DFT results

With r²SCAN, we obtain for Zr3NiLiCuAl3 (P-62c) a DOS within ~0.4 eV of EF of 0.555 states/eV per atom and an alloy formation enthalpy from the P-62m parent compounds Zr3NiCu2Al3 and Zr3NiLi2Al3 of 8.387 meV atom⁻¹. With HISS+SOC, we obtain for La8Ge5Sb (I-4) a DOS within ~0.4 eV of EF of 0.507 states/eV per atom. Calculations on Co2Ni2GeSi3 (Pm) with BEEF-vdW yield a DOS within ~0.4 eV of EF of 0.355 states/eV per atom. Calculations on Mg4Pt4Zn3In (P-43m) with r²SCAN (remark: doubtful) yield a DOS within ~0.4 eV of EF of 0.361 states/eV per atom and an alloy formation enthalpy from the F-43m parent compounds MgPtIn and MgPtZn of 21.78 meV atom⁻¹. With HSE12, we obtain for Pd_Cu (site 3 of 3) in Sr2Cu4AlGe3 (C222) (substituted fraction x = 1/12) a DOS within ~0.4 eV of EF of 0.329 states/eV per atom. Calculations on TaW3Mo2 (P4/mmm) with r²SCAN yield a DOS within ~0.4 eV of EF of 0.425 states/eV per atom. With rMS-RPBEl, we obtain for Mg substituting for Al in Ti2AlN (P63/mmc) (1 in 8) a DOS within ~0.4 eV of EF of 0.435 states/eV per atom. Calculations on I_Te (next to 3 Sn) in HfSnSe2Te2 (P3m1) (substituted fraction x = 1/8) with r2SCAN+rVV10 yield a DOS within ~0.4 eV of EF of 0.214 states/eV per atom. Calculations on In5Ga2As2Sb5 (Cm) with rMS-RPBEl yield a DOS within ~0.4 eV of EF of 0.059 states/eV per atom. Calculations on Ti2ZnN (P63/mmc) with LDA yield a DOS within ~0.4 eV of EF of 0.567 states/eV per atom. With PBEsol, we obtain for HfRuCoAl (Imm2) a DOS within ~0.4 eV of EF of 0.242 states/eV per atom, an isotropic shear modulus μ (Hill approximation) of 107.5 GPa, a modulus of elasticity (Hill average) of 274.3 GPa, a Poisson's ratio (Voigt–Reuss–Hill average) of 0.275, an isotropic aggregate VP of 5.678 km s⁻¹ and a polycrystalline shear wave velocity of 3.161 km s⁻¹. Calculations on neutral V_Ir (site 1 of 3) in Ir5GaAl4 (P4/mmm) (40-site supercell) with rMS-RPBEl yield a DOS within ~0.4 eV of EF of 0.244 states/eV per atom. Calculations on neutral Cu_Ga in ZrCuGa (Imm2) (24-site supercell) with PBEsol yield a DOS within ~0.4 eV of EF of 0.719 states/eV per atom. With r²SCAN, we obtain for BaY2SeS2 (C2/m) a DOS within ~0.4 eV of EF of 0.382 states/eV per atom and an alloy formation enthalpy from the P-3m1 parent compounds BaY2S3 and BaY2Se3 of 3.890 meV atom⁻¹. Calculations on Cd_In (8-fold site) in La3YIn4 (P4/mmm) (substituted fraction x = 1/16) with vdW-DF2 yield a DOS within ~0.4 eV of EF of 0.829 states/eV per atom. Calculations on Pb_Co in Heusler NbCo2Al (Fm-3m) (substituted fraction x = 1/16) with PBEsol yield a DOS within ~0.4 eV of EF of 0.666 states/eV per atom, a DOS spin polarization near EF of -18.87 %, a total magnetic moment per cell of 14.16 μ_B and a largest atomic spin magnetic moment of 1.002 μ_B.